TiP2O6F2 (P-3); DFT-HSE06; computed band gap 4.98 eV
LiVO(CO3) (P21/c); DFT-HSE06; computed band gap 2.70 eV
NbCuS3 (Cmcm); DFT-HSE06; computed band gap 0.00 eV
InAg2Mg5 (I4/mcm); DFT-r2SCAN; computed band gap 0.00 eV